non-polar orthorhombic (Pbcn) HfO2 with Tm on 6.25% of the cation sites and compensating vacancies on 1.56% of the O sites, stress-free, one quasi-random Hf30Tm2O63 cell by DFT-PBEsol (remark: not checked against measurements; 4f levels left out) -> calculated band gap (counting any defect levels) 3.56 eV